First-principles data

scalar-relativistic r2SCAN run on free pair of neutral technetium and tin atoms, spin-polarized (unrestricted), lowest state found (remark: spin-contaminated, so the true ground state's may differ) finished: net number of unpaired spins at a separation of 0.45 Å = 1, net number of unpaired spins at a separation of 2.2 Å = 3, net number of unpaired spins at a separation of 2.4 Å = 3
r²SCAN run on melt-quenched amorphous InGaZnO4 (quench rate 270 K/ps), Zn atom (bonded to 5 O; 2.66 Å from the defect) at interstitial H (charge +1; as a hydroxyl; nearest metals In at 2.5 Å, Zn at 2.5 Å, Zn at 2.7 Å, Zn at 2.7 Å and In at 2.7 Å) (remark: such values missed their lab check; a learned potential made the glass; the sign means little, as η is near 1) finished: ⁶⁷Zn C_Q = -8.7 MHz, η_Q = 0.99
r2SCAN+rVV10 run on single Mn atom on free-standing monolayer 1H-WSe2 with a single W vacancy, deposited from above, final relaxed position (remark: this method missed its lab check) finished: height relative to the layer mid-plane (negative below) = 0.06 angstrom
r²SCAN run on diamond cubic silicon, C substitutional neighboring a N interstitial, minimum-energy configuration at every charge state finished: lowest principal value of the force dipole tensor at defect charge q = 0 (positive when it dilates the crystal) = -23.4 eV, P_2 (q = 0), elastic dipole tensor eigenvalue with P_1 ≤ P_2 ≤ P_3 (positive for expansion) = -11.9 eV, largest principal value of the elastic dipole tensor in charge state 0 (positive for lattice expansion) = -1.3 eV
HSE06 ΔSCF on r2SCAN geometries run on amorphous In-Ga-Zn oxide (In:Ga:Zn = 2:1:1), O atom (neighbours Ga at 1.85 Å (which has 5 O), In at 2.08 Å (6 O), In at 2.13 Å (6 O)), defect-free, quenched sample 2 (remark: not checked against measurements; a learned potential made the glass) finished: O 1s XPS binding energy shift vs. the mean over O atoms in the defect-free film = -0.75 eV
r²SCAN run on CdI2-type nickel ditelluride, relaxed using the r2SCAN functional (remark: without dispersion, so weakly bound layers or chains may lie too far apart) finished: ρ₀λ product along a (constant mean free path approximation) = 14.9 ×10⁻¹⁶ Ω m², resistivity–mean free path product for transport along c, constant-λ approximation = 15.1 ×10⁻¹⁶ Ω m², resistivity × mean free path (constant MFP, based on direction-averaged conductivity) = 15.0 ×10⁻¹⁶ Ω m²
LDA on r2SCAN+rVV10 geometries run on short-circuited Ru(0001)/Hf0.5Zr0.5O2(111)/Ru(0001) capacitor with a polar Pca2_1 film, t_FE = 6 cation layers, ordered cations, hcp-Ru strained to the FE lattice, abrupt monodomain model, P vs. cubic fluorite (remark: the same calculation in HSE06 missed its lab check) finished: Φ_n (P pointing away from the interface) = 1.50 eV, n-type SBH (polarization into the interface) = 1.68 eV, hole SBH at the interface on the tail side of the polarization vector = 2.46 eV, hole Schottky barrier height with polarization pointing toward the interface = 2.28 eV
rev-vdW-DF2 run on substitutional H impurity at a lattice site 4.4 Å beneath the (111) surface of Ir, H sits at the side of the vacancy, whose formation is included finished: Δz of H from the topmost clean-surface atoms (positive outward) = -4.78 angstrom, H displacement from the ideal lattice site = 1.26 angstrom, minimum H–Ir interatomic distance = 1.85 angstrom, QTAIM charge of H = -0.04 e, maximal displacement magnitude among host atoms = 0.06 angstrom
HSE06-D3//r2SCAN+rVV10 run on HfI4 adsorbed on diamond(100)-(2×1) with one H on each dimer atom, undissociated, 0.99 molecules/nm² (remark: not checked against measurements) finished: adsorption energy E_ads (negative = exothermic) = -0.76 eV
LAK on r2SCAN geometries run on amorphous In-Ga-Zn oxide (In:Ga:Zn = 1:3:2), Zn atom (bonded to 4 O; 3.38 Å from the defect) at an O vacancy holding one H (charge +1; as H on metal; the missing O was bonded to 1 In and 2 Ga; nearest metals Ga at 1.9 Å, Ga at 1.9 Å, In at 2.7 Å, Zn at 3.4 Å and In at 3.5 Å) (remark: such values missed their lab check; a learned potential made the glass) finished: ⁶⁷Zn C_Q = 17.9 MHz
r2SCAN+rVV10 run on amorphous HfF4, reaction Hf* + 4 F* + SiBr4(g) → Hf vacancy + HfF3Br(g) + SiFBr3(g) at a top Hf atom (originally bonded to 6 F), 1.39 nm² cell (remark: this method missed its lab check on which materials etch; one site of one small amorphous model) finished: overall reaction energy per removed atom = 2.62 eV
r2SCAN+rVV10 run on atomic Br adsorbed on bare Mo(110), coverage 0.89 per nm² finished: substrate deformation energy E_def,sub = 0.08 eV, interaction energy of the deformed adsorbate and surface = -4.32 eV, nonlocal correlation contribution to the adsorption energy (dispersion) = -0.22 eV, adsorption-induced change in zero-point energy = 0.02 eV, highest harmonic ν̃ of the adsorbate = 217 cm-1
r2SCAN+rVV10//rev-vdW-DF2 run on CH3N(C)CH2CH2N(CH)CH3 on Al/Co-terminated CoAl(110) (remark: the same calculation in rev-vdW-DF2 missed its lab check; the slab's lower magnetic state isn't used) finished: E_form (ref. CH4(g), NH3(g), H2(g)) = 5.90 eV
RPBE run on B substituting for Si at the Σ9 (221)[1-10] symmetric tilt grain boundary in fluorite CoSi2, A = 1.27 nm² per solute (remark: not checked against measurements) finished: ΔW_sep per solute atom (Rice-Wang), as-cleaved solute site, negative for embrittlement = 0.65 eV
harmonic transition-state theory on RPBE//rev-vdW-DF2 run on the reaction TaCl2* + H* → TaCl* + HCl* on N-terminated ε-TaN(10-11) (remark: freeing the products takes more than this barrier; probably too high; only an estimate, as no saddle converged; a reactant or product has no intact minimum) finished: log10 of the forward rate constant in site⁻¹ s⁻¹ at 200 °C and unit coverages = -12.2, log10 of the forward rate constant in site⁻¹ s⁻¹ at 300 °C and unit coverages = -7.3, log10 of the forward rate constant in site⁻¹ s⁻¹ at 400 °C and unit coverages = -3.9
r2SCAN+rVV10 run on AlMe2Cl adsorbed on β-Si3N4(0001) with 6.0 OH and 6.0 NH per nm², coverage 0.67 per nm², intact (remark: the surface is metastable, as it has a lower form; a bond of the surface opens) finished: shortest adsorbate–surface Al–O distance = 1.82 angstrom, shortest H-bond distance r(H···Cl), surface O-H donor = 2.27 angstrom, largest change in Al-Cl bond length on adsorption = 0.160 angstrom, largest change in Al-C bond length on adsorption = 0.019 angstrom
r2SCAN+rVV10 run on hydrogen-free a-SiOC containing 9 at.% carbon (Si42C10O64 cell), reaction Si-O + H2O → Si-OH + H-O of one molecule with one Si-O bond, site selected as typical, Si–O distance 1.63 Å, first shell of 3 O and 1 C for the attacked Si and 2 Si for the leaving O, Si–O–Si = 139° (remark: not checked against measurements; the glass is a bond-switching model; other bonds change too) finished: initial-state energy (molecule next to the bond) referenced to the free gas and the bare glass = 0.43 eV
HSE06 run on c-indium oxide, F atom occupying an O lattice site neighboring a Mg atom occupying an In lattice site, charge +1, spin 1/2, on the In site with 6 O at a mean 2.18 Å, about C1 symmetry, nucleus: O with 2 In at 2.19 to 2.29 Å and 1 Mg at 2.22 Å, with the most spin finished: N_p↑ − N_p↓ in the atom's PAW sphere = 0.651 electrons
HSE06 ΔSCF on r2SCAN geometries run on beta-gallium oxide (C2/m), C interstitial, charge +4, atom: O with 1 C at 1.29 Å and 1 Ga at 2.14 Å, 1.3 Å from the defect (remark: such values missed their lab check) finished: O 1s binding energy shift with respect to the corresponding site in the pristine bulk = 4.30 eV, O 1s BE shift referenced to the mean over O sites in the pristine host = 4.07 eV
HSE06 run on an O vacancy near the interface of SiO2 on Si0.75Ge0.25(001) strained to Si, 0.9 Å into the Si0.75Ge0.25 from interface 1, total charge 0, reaction: Si-Si + H2O → Si-OH + H-Si (remark: one path at one site in one model; not checked against measurements) finished: ΔE‡ (forward) = 0.96 eV, activation energy of the reverse reaction = 1.59 eV, energy change of the reaction (products minus reactants) = -0.63 eV
r²SCAN run on Cl substituting for Al at the coincidence interface of IrAl(110) with Ta-terminated WC-type TaN(0001), one solute atom per 1.14 nm², matched at 9:16 surface cells, rotated by 5.9°, TaN strained by -0.4% and -4.2% (remark: not checked against measurements; an idealized interface, with no sites tried inside the TaN) finished: min E_seg vs. substitutional solute in bulk IrAl (E_seg < 0: segregation favored) = -2.37 eV
B3LYP-D4/C-PCM run on the second transition state in the aqueous cleavage of the Si-C bond of SiF3-CH3 (a cluster model of a low-k organosilicate) by acid hydrolysis with H3O⁺, 2 further explicit waters, etchant at 1 mol/L, associative path; at this point: Si-O forms, Si-C breaks and 2 H transfers finished: internuclear distance of the scissile Si–C bond to the leaving group = 2.007 angstrom, magnitude of the imaginary vibrational frequency = 1170 cm-1, length of the forming Si–O bond = 3.051 angstrom, angle between the forming bond and the leaving-group bond = 58 deg
HSE06+rVV10 on r2SCAN+rVV10 geometries run on single K atom on freestanding pristine monolayer 1T-HfS2 (remark: the same calculation in r2SCAN+rVV10 missed its lab check; may not be converged) finished: energy at the penetration transition state, referenced to the free atom = 4.42 eV
r2SCAN + spin-orbit coupling + Boltzmann transport with a constant mean free path run on zirconium silicon telluride (P4/nmm), relaxed using the r2SCAN functional (remark: not checked against measurements; without dispersion, so weakly bound layers or chains may lie too far apart) finished: transverse orbital magnetoresistance ratio averaged over three axes for field times mean free path of 100 T nm = 3.2 %, transverse orbital magnetoresistance ratio averaged over three axes for field times mean free path of 1000 T nm = 100 %, ordinary (orbital) longitudinal magnetoresistance averaged over three axes at a field–mean-free-path product of 100 T nm = 2.5 %, ordinary (orbital) longitudinal magnetoresistance averaged over three axes at a field–mean-free-path product of 1000 T nm = 57 %
r²SCAN run on N-for-O substitution in amorphous Ga-Zn oxide with 1 Ga to every 1 Zn, parent site O, CN = 3: Ga (1.79 Å), Zn (1.90 Å), Zn (1.95 Å) (remark: a learned potential made the glass; not checked against measurements, and a related check on crystals missed; a single hole may be bound too weakly; one site in one model; includes a lasting rearrangement of the glass) finished: effective Hubbard correlation energy U of the defect = 0.62 eV
DD-RSH-CAM run on α-alumina (R-3c), Sn atom occupying an Al lattice site (remark: this method missed its lab check) finished: upper limit of the stable charge-state range = 1 e, lowest stable net charge = -1 e
rev-vdW-DF2 run on the reaction CH3C(O)CHC(CH2)O* + O* → CH2C(O)CHC(CH2)O* + OH* on Rh(211) (remark: this method missed its lab check; the barrier may be too low, as DFT didn't follow the whole path) finished: barrier height from the separately adsorbed reactants = 0.93 eV
r2SCAN-D4/SMD//B3LYP-D4 run on the aqueous oxidation of the Si-C bond of Si(OSiH3)3-CH3 (a cluster model of a low-k organosilicate) by H2SO5, 3 further explicit waters, etchant at 1 mol/L, its parts already together, multistep oxidation (remark: this method missed its lab check) finished: ΔG of the reactant complex vs. separated reactants (25 °C) = 28.6 kJ mol⁻¹, Gibbs activation energy ΔG‡ of TS1 measured from the separate reactants (2 H transfers with formation of the Si-O bond, 25 °C) = 111.6 kJ mol⁻¹, Gibbs free energy of the intermediate (adduct) relative to the separated reactants at 25 °C = 105.4 kJ mol⁻¹, Gibbs energy of the second transition state relative to the separated reactants (C-O forms, Si-C breaks, O-O breaks and H transfer, 25 °C) = 120.6 kJ/mol, Gibbs free energy change from the separated reactants to the product complex at 25 °C = -305.7 kJ mol⁻¹
LAK run on NiAs-type NiBi (P63/mmc) (remark: not checked against measurements) finished: S_F, summed over both spins = 33.2 Å⁻², average Fermi velocity = 7.56 ×10⁵ m/s, electronic density of states at the Fermi energy, N(E_F) = 0.643 states/(eV atom)
rev-vdW-DF2 run on cyclo-C(CH2CH3)CH2CH2CH2CHCH_ads at the Ru(10-15) surface (remark: this method missed its lab check) finished: E_form using CH4 gas and H2 gas as references = 4.19 eV
HSE06 run on HfSiO4 (I41/amd), Al on Si's site, charge +1, spin 1, about C2 symmetry, nucleus: O with 1 Si at 1.63 Å and 2 Hf at 2.13 to 2.27 Å, 2.77 Å from the atom with the most spin, mean of 2 alike (remark: a lower, rearranged state exists) finished: N_p↑ − N_p↓ in the atom's PAW sphere = 0.025 electrons
PBEsol run on Ta(110) with a top layer of composition Ta0.75Si0.25 (remark: the added element's arrangement is assumed) finished: work function φ = 4.38 eV